{"compound": "Co1 Ir2 W1", "space_group": "Amm2, no. 38", "method": "r²SCAN", "states at Fermi level with spin-orbit coupling [per eV per atom]": 0.50, "cohesive energy with spin-orbit coupling [eV/atom]": 6.49}
{"compound": "Y2MgAu3Ga4", "space_group": "P-4m2", "method": "r²SCAN", "interband ε2 (0.5 eV)": 70, "interband ε2 (0.75 eV)": 35, "interband ε2 (1 eV)": 22, "interband ε2 (1.25 eV)": 17, "interband ε2 (1.5 eV)": 15, "interband ε2 (2 eV)": 16}
{"compound": "Br6 Pa1 Sc1", "space_group": "C2/m, no. 12", "method": "r2SCAN+rVV10", "hole mass (along [101]) [m_e]": 0.71, "hole mass (along b) [m_e]": 16, "hole mass (along [10−1]) [m_e]": 45}
{"compound": "Ag2 Ba1 In2", "space_group": "I4/mmm, no. 139", "method": "r²SCAN", "mean Bader charge (Ba) [e]": 1.30, "mean Bader charge (Ag) [e]": -0.54, "mean Bader charge (In) [e]": -0.11}
{"compound": "O8 Pd1 Rb1 S2", "space_group": "P-1, no. 2", "method": "r²SCAN", "magnetisation [T]": 0.066}
{"compound": "Ge1 Na4 S4", "space_group": "P-421c, no. 114", "method": "r²SCAN", "electron density of states mass [m_e]": 0.80, "effective density of conduction states at 300 K [per cm³]": 1.8e+19, "distance to the next conduction band [eV]": 0.07, "hole mass [m_e]": 1.6, "hole density of states mass [m_e]": 2.5, "effective density of valence states at 300 K [per cm³]": 9.9e+19}
{"compound": "Ag1 Ir1 O4 Pd1", "space_group": "Imma, no. 74", "method": "r²SCAN", "computed band gap [eV]": 0.00}
{"compound": "MgP4O11 (magnesium ultraphosphate)", "space_group": "P21/c, no. 14", "method": "r²SCAN", "mean electron mass [m_e]": 0.57}
{"compound": "FrHo5S8", "space_group": "C2/m", "method": "r2SCAN+rVV10", "electron mass (along b) [m_e]": 0.27, "electron mass (at 30° from the normal to the ab plane) [m_e]": 1.2, "electron mass (at 7° from [10−1]) [m_e]": 2.2}
{"compound": "Al4 Au1 Ga3 Sr2", "space_group": "P-4m2, no. 115", "method": "r²SCAN", "mean interband ε2 from 800 to 2500 nm": 25}
{"compound": "iron orthovanadate-I", "method": "r2SCAN+U", "remark": "Some of its fitted couplings may be false, so none of these values can be relied on", "Curie Weiss temperature [K]": -53}
{"compound": "Hg2 U1", "space_group": "P6/mmm, no. 191", "method": "r²SCAN", "largest spin moment within a sphere [μB]": 2.72}
{"compound": "C6H4Cl2O2", "space_group": "P21/c, no. 14", "method": "r2SCAN + SOC", "valence spin splitting [meV]": 0.00, "valence spin splitting coefficient α [eV Å]": 0.00, "conduction spin splitting [meV]": 0.00, "conduction spin splitting coefficient α [eV Å]": 0.00}
{"compound": "Sc2 Zn2 Zr1", "space_group": "P4/mbm, no. 127", "method": "r²SCAN", "wavelength (dip in reflectance) [nm]": 420, "reflectance (dip in reflectance) [%]": 39}
{"compound": "Ir1 Ta2 V1", "space_group": "Fm-3m, no. 225", "method": "r²SCAN", "permittivity at 633 nm (ε1)": -6.1, "permittivity at 633 nm (ε2)": 38}
{"compound": "Al6 Ni1 Ru5", "space_group": "Immm, no. 71", "method": "r²SCAN", "energy of formation [eV/atom]": -0.74}
{"compound": "Co2B2O5 (cobalt pyroborate)", "space_group": "P-1, no. 2", "method": "r2SCAN+U", "elastic constant (C24) [GPa]": 5.4, "elastic constant (C25) [GPa]": 5.1, "elastic constant (C26) [GPa]": -42.2, "elastic constant (C34) [GPa]": 20.5, "elastic constant (C35) [GPa]": 28.7, "elastic constant (C36) [GPa]": 3.2}
{"compound": "SrLaPd2Sb2", "space_group": "P-3m1", "method": "r2SCAN+rVV10", "permittivity at 633 nm (ε1)": 3.7, "permittivity at 633 nm (ε2)": 11}
{"compound": "Br5 Li1 Sr1 Tl2", "space_group": "Cmc21, no. 36", "method": "r2SCAN+rVV10", "mean electron mass [m_e]": 0.45}
{"compound": "Co3 Sc2 Si1", "space_group": "P63/mmc, no. 194", "method": "r²SCAN", "quadrupole coupling size (Co) [MHz]": 22.1, "highest NQR line (Co) [MHz]": 4.67, "field gradient Vzz (Si) [×10²¹ V/m²]": -0.44, "field gradient's asymmetry (Si)": 0.00}
{"compound": "Au1 Cu1 Zr4", "space_group": "P4/mmm, no. 123", "method": "r²SCAN", "wavelength (dip in reflectance) [nm]": 600, "reflectance (dip in reflectance) [%]": 55}
{"compound": "Fe1 O8 P2 Sr1 Zn1", "space_group": "P-1, no. 2", "method": "r2SCAN+U shifted to the HSE06 gap", "onset of direct absorption at 1 per μm [eV]": 4.04, "computed onset above band gap [eV]": 0.22, "onset of direct absorption at 10 per μm [eV]": 6.78, "direct absorption at 589 nm [per μm]": 0.00, "efficiency of an ideal solar cell 0.5 μm thick by direct absorption [%]": 0.0}
{"compound": "CaLaInSn", "space_group": "Pmmm", "method": "r²SCAN", "interband ε2 (3 eV)": 11, "interband ε2 (5 eV)": 6.2}
{"compound": "Hf1 La2 N5 V1", "space_group": "Cmc21, no. 36", "method": "r²SCAN", "field gradient Vzz (Hf) [×10²¹ V/m²]": 17.2, "field gradient's asymmetry (Hf)": 0.03, "quadrupole coupling size (Hf) [MHz]": 1399, "highest NQR line (Hf) [MHz]": 300, "field gradient Vzz (V) [×10²¹ V/m²]": 4.80, "field gradient's asymmetry (V)": 0.73}
{"compound": "PdVTe6", "space_group": "P-1", "method": "r2SCAN+rVV10", "states at the Fermi level [per eV per atom]": 0.41}
{"compound": "La4 N1 Ni2", "space_group": "C2/m, no. 12", "method": "r²SCAN", "absorption of a small sphere in water (400 to 700 nm) [μm²/μm³]": 18, "absorption of a small sphere in water (700 to 1350 nm) [μm²/μm³]": 6.3}
{"compound": "Pt1 Ti1 Zn1", "space_group": "Cmcm, no. 63", "method": "r²SCAN", "interband ε2 (0.5 eV)": 46, "interband ε2 (0.75 eV)": 51, "interband ε2 (1 eV)": 35, "interband ε2 (1.25 eV)": 30, "interband ε2 (1.5 eV)": 31, "interband ε2 (2 eV)": 23}
{"compound": "Br6 K2 Li1 V1", "space_group": "C2/m, no. 12", "method": "r2SCAN+U+rVV10", "nearest neighbours (V–Br) [Å]": 2.54, "nearest neighbours (Li–Br) [Å]": 2.64, "nearest neighbours (K–Br) [Å]": 3.29}
{"compound": "CrAlSi", "space_group": "Fdd2", "method": "HSE06", "computed gap of one spin [eV]": 1.30}
{"compound": "MnCoZn4", "space_group": "C2/m", "method": "r²SCAN", "net moment [μB/atom]": 0.00}
{"compound": "Ga2 Pt1 Si1 Sr1", "space_group": "Imm2, no. 44", "method": "r²SCAN", "energy of formation [eV/atom]": -0.66}
{"compound": "Ir1 Se4 Sn1", "space_group": "C2/m, no. 12", "method": "r2SCAN+rVV10", "elastic constant (C46) [GPa]": -10.5}